Task: estimate the GGA-PBEsol result for orthorhombic CsMgAuTe2 (Cmme).
Answer: cell volume per atom 34 Å3/atom

Q: What does GGA-PBEsol give for tetragonal BaAlCuAs2 (I-4m2)?
A: The lowest zone-centre optic mode frequency (negative when imaginary) is 59.18 cm-1.